Calculated properties

We ran r²SCAN with spin–orbit coupling on BaGe(AsO4)2 (C2/m) and found that its spin-splitting energy ΔE (VB) is 0.00 meV, its k-linear spin-splitting coefficient of the valence band is 0.00 eV Å, its spin-orbit-induced spin splitting in the conduction band is 0.00 meV and its linear spin-splitting coefficient of the conduction band is 0.00 eV Å.
When Hg2SnS2Br2 (P21/c, no. 14) is calculated with r²SCAN with spin–orbit coupling, the spin-splitting energy ΔE (VB) is 0.00 meV, the k-linear spin-splitting coefficient of the valence band is 0.00 eV Å, the spin-orbit-induced spin splitting in the conduction band is 0.00 meV and the linear spin-splitting coefficient of the conduction band is 0.00 eV Å.
When calcium-ferrite-type CaCo2O4 is calculated with r²SCAN with spin–orbit coupling, the spin-splitting energy ΔE (VB) is 0.00 meV, the k-linear spin-splitting coefficient of the valence band is 0.00 eV Å, the spin-orbit-induced spin splitting in the conduction band is 0.00 meV and the linear spin-splitting coefficient of the conduction band is 0.00 eV Å.
We ran r²SCAN with spin–orbit coupling on C6H16N2O10Te2V2 (P-1, no. 2) and found that its spin-splitting energy ΔE (VB) is 0.00 meV, its k-linear spin-splitting coefficient of the valence band is 0.00 eV Å, its spin-orbit-induced spin splitting in the conduction band is 0.00 meV and its linear spin-splitting coefficient of the conduction band is 0.00 eV Å.
We ran r²SCAN with spin–orbit coupling on C10H12N4O2SZn (P-1, no. 2) and found that its spin-splitting energy ΔE (VB) is 0.00 meV, its k-linear spin-splitting coefficient of the valence band is 0.00 eV Å, its spin-orbit-induced spin splitting in the conduction band is 0.00 meV and its linear spin-splitting coefficient of the conduction band is 0.00 eV Å.
We ran r²SCAN with spin–orbit coupling on CsCaIrCl6 (P312) and found that its spin-splitting energy ΔE (VB) is 17 meV and its spin-orbit-induced spin splitting in the conduction band is 6 meV.
We ran r²SCAN with spin–orbit coupling on BaYCuTe3 (Cmcm, no. 63) and found that its spin-splitting energy ΔE (VB) is 0.00 meV, its k-linear spin-splitting coefficient of the valence band is 0.00 eV Å, its spin-orbit-induced spin splitting in the conduction band is 0.00 meV and its linear spin-splitting coefficient of the conduction band is 0.00 eV Å.
When α-HC(NH2)2SnI3 (Amm2) is calculated with r²SCAN with spin–orbit coupling, the spin-splitting energy ΔE (VB) is 53 meV, the k-linear spin-splitting coefficient of the valence band is 1.4 eV Å, the ΔSO (conduction band) is 0.43 eV, the spin-orbit-induced spin splitting in the conduction band is 110 meV and the linear spin-splitting coefficient of the conduction band is 2.3 eV Å.
We ran r²SCAN with spin–orbit coupling on NaTlHgF6 (P42nm) and found that its spin-splitting energy ΔE (VB) is 5 meV and its spin-orbit-induced spin splitting in the conduction band is 0.00 meV.
When NHS2O4F2 (P21, no. 4) is calculated with r²SCAN with spin–orbit coupling, the spin-splitting energy ΔE (VB) is 0.00 meV and the spin-orbit-induced spin splitting in the conduction band is 0.00 meV.
We ran r²SCAN with spin–orbit coupling on Ra2PbThO6 (R-3, no. 148) and found that its spin-splitting energy ΔE (VB) is 0.00 meV, its k-linear spin-splitting coefficient of the valence band is 0.00 eV Å, its spin-orbit-induced spin splitting in the conduction band is 0.00 meV and its linear spin-splitting coefficient of the conduction band is 0.00 eV Å.
We ran r²SCAN with spin–orbit coupling on Y2SiO4(CO3) (P-1) and found that its spin-splitting energy ΔE (VB) is 0.00 meV, its k-linear spin-splitting coefficient of the valence band is 0.00 eV Å, its spin-orbit-induced spin splitting in the conduction band is 0.00 meV and its linear spin-splitting coefficient of the conduction band is 0.00 eV Å.
We ran r²SCAN with spin–orbit coupling on (N2H6)(H2PO4)2 (P21/c, no. 14) and found that its spin-splitting energy ΔE (VB) is 0.00 meV, its k-linear spin-splitting coefficient of the valence band is 0.00 eV Å, its spin-orbit-induced spin splitting in the conduction band is 0.00 meV and its linear spin-splitting coefficient of the conduction band is 0.00 eV Å.
When C14H14N4O6 (P-1) is calculated with r²SCAN with spin–orbit coupling, the spin-splitting energy ΔE (VB) is 0.00 meV, the k-linear spin-splitting coefficient of the valence band is 0.00 eV Å, the spin-orbit-induced spin splitting in the conduction band is 0.00 meV and the linear spin-splitting coefficient of the conduction band is 0.00 eV Å.
When Ca4GeI4 (C2/m) is calculated with r²SCAN with spin–orbit coupling, the spin-splitting energy ΔE (VB) is 0.00 meV, the k-linear spin-splitting coefficient of the valence band is 0.00 eV Å, the spin-orbit-induced spin splitting in the conduction band is 0.00 meV and the linear spin-splitting coefficient of the conduction band is 0.00 eV Å.
We ran r²SCAN with spin–orbit coupling on CaSn(AsO4)2 (C2/m, no. 12) and found that its spin-splitting energy ΔE (VB) is 0.00 meV, its k-linear spin-splitting coefficient of the valence band is 0.00 eV Å, its spin-orbit-induced spin splitting in the conduction band is 0.00 meV and its linear spin-splitting coefficient of the conduction band is 0.00 eV Å.
We ran r²SCAN with spin–orbit coupling on ThOs4As12 (Im-3) and found that its spin-splitting energy ΔE (VB) is 0.00 meV, its k-linear spin-splitting coefficient of the valence band is 0.00 eV Å, its spin-orbit-induced spin splitting in the conduction band is 0.00 meV and its linear spin-splitting coefficient of the conduction band is 0.00 eV Å.
When LaZnB5O10 (P21/c, no. 14) is calculated with r²SCAN with spin–orbit coupling, the spin-splitting energy ΔE (VB) is 0.00 meV, the k-linear spin-splitting coefficient of the valence band is 0.00 eV Å, the spin-orbit-induced spin splitting in the conduction band is 0.00 meV and the linear spin-splitting coefficient of the conduction band is 0.00 eV Å.
We ran r²SCAN with spin–orbit coupling on C22H24O2 (P-1, no. 2) and found that its spin-splitting energy ΔE (VB) is 0.00 meV, its k-linear spin-splitting coefficient of the valence band is 0.00 eV Å, its spin-orbit-induced spin splitting in the conduction band is 0.00 meV and its linear spin-splitting coefficient of the conduction band is 0.00 eV Å.
When CaZnF4 (I41/amd, no. 141) is calculated with r²SCAN with spin–orbit coupling, the spin-splitting energy ΔE (VB) is 0.00 meV, the k-linear spin-splitting coefficient of the valence band is 0.00 eV Å, the spin-orbit-induced spin splitting in the conduction band is 0.00 meV and the linear spin-splitting coefficient of the conduction band is 0.00 eV Å.
We ran r²SCAN with spin–orbit coupling on AlAsO3 (R-3, no. 148) and found that its spin-splitting energy ΔE (VB) is 0.00 meV, its k-linear spin-splitting coefficient of the valence band is 0.00 eV Å, its spin-orbit-induced spin splitting in the conduction band is 0.00 meV and its linear spin-splitting coefficient of the conduction band is 0.00 eV Å.
We ran r²SCAN with spin–orbit coupling on LiAgZn2F8 (Cmmm, no. 65) and found that its spin-splitting energy ΔE (VB) is 0.00 meV, its k-linear spin-splitting coefficient of the valence band is 0.00 eV Å, its spin-orbit-induced spin splitting in the conduction band is 0.00 meV and its linear spin-splitting coefficient of the conduction band is 0.00 eV Å.
When C7H8ClN3O4 (Cc, no. 9) is calculated with r²SCAN with spin–orbit coupling, the spin-splitting energy ΔE (VB) is 0.00 meV and the spin-orbit-induced spin splitting in the conduction band is 0.00 meV.
We ran r²SCAN with spin–orbit coupling on C6H18N2O6P2 (P21/c, no. 14) and found that its spin-splitting energy ΔE (VB) is 0.00 meV, its k-linear spin-splitting coefficient of the valence band is 0.00 eV Å, its spin-orbit-induced spin splitting in the conduction band is 0.00 meV and its linear spin-splitting coefficient of the conduction band is 0.00 eV Å.
When Sr7Sn(BO3)6 (R-3, no. 148) is calculated with r²SCAN with spin–orbit coupling, the spin-splitting energy ΔE (VB) is 0.00 meV, the k-linear spin-splitting coefficient of the valence band is 0.00 eV Å, the spin-orbit-induced spin splitting in the conduction band is 0.00 meV and the linear spin-splitting coefficient of the conduction band is 0.00 eV Å.
We ran r²SCAN with spin–orbit coupling on C22H34Cu2I2O4S4 (C2/m, no. 12) and found that its spin-splitting energy ΔE (VB) is 0.00 meV, its k-linear spin-splitting coefficient of the valence band is 0.00 eV Å, its spin-orbit-induced spin splitting in the conduction band is 0.00 meV and its linear spin-splitting coefficient of the conduction band is 0.00 eV Å.
When BaPdF4 (Fddd, no. 70) is calculated with r²SCAN with spin–orbit coupling, the spin-splitting energy ΔE (VB) is 0.00 meV, the k-linear spin-splitting coefficient of the valence band is 0.00 eV Å, the spin-orbit-induced spin splitting in the conduction band is 0.00 meV and the linear spin-splitting coefficient of the conduction band is 0.00 eV Å.
When Bi2CuPaS6 (R3, no. 146) is calculated with r²SCAN with spin–orbit coupling, the spin-splitting energy ΔE (VB) is 28 meV, the spin-orbit-induced spin splitting in the conduction band is 300 meV and the linear spin-splitting coefficient of the conduction band is 1.2 eV Å.
We ran r²SCAN with spin–orbit coupling on Rb3AsBr6 (P21/c) and found that its spin-splitting energy ΔE (VB) is 0.00 meV, its k-linear spin-splitting coefficient of the valence band is 0.00 eV Å, its spin-orbit-induced spin splitting in the conduction band is 0.00 meV and its linear spin-splitting coefficient of the conduction band is 0.00 eV Å.
We ran r²SCAN with spin–orbit coupling on SnSbF5 (Pbcm, no. 57) and found that its spin-splitting energy ΔE (VB) is 0.00 meV, its k-linear spin-splitting coefficient of the valence band is 0.00 eV Å, its spin-orbit-induced spin splitting in the conduction band is 0.00 meV and its linear spin-splitting coefficient of the conduction band is 0.00 eV Å.
When TlZnInBr4 (P21/m, no. 11) is calculated with r²SCAN with spin–orbit coupling, the spin-splitting energy ΔE (VB) is 0.00 meV, the k-linear spin-splitting coefficient of the valence band is 0.00 eV Å, the spin-orbit-induced spin splitting in the conduction band is 0.00 meV and the linear spin-splitting coefficient of the conduction band is 0.00 eV Å.
We ran r²SCAN with spin–orbit coupling on SrSn(PO4)2 (P-3, no. 147) and found that its spin-splitting energy ΔE (VB) is 0.00 meV, its k-linear spin-splitting coefficient of the valence band is 0.00 eV Å, its spin-orbit-induced spin splitting in the conduction band is 0.00 meV and its linear spin-splitting coefficient of the conduction band is 0.00 eV Å.